First-principles data

clean monoclinic HfO2(-111) surface, O atom (in C9H21O3Ti; bonded to C and Ti) of the adsorbed product of the step Ti(OiPr)4 → Ti(OiPr)3* + OiPr*, surface coverage 0.76 nm⁻² by HSE06 ΔSCF on r2SCAN+rVV10 geometries (remark: its lab check passed, but had no case like this; the product may have lower forms) => core-level O 1s binding energy (from the vacuum level of the adsorbate-free surface, calibrated to one measured line) 536.68 eV, core-level O 1s binding-energy shift (relative to the substrate's own line) 1.20 eV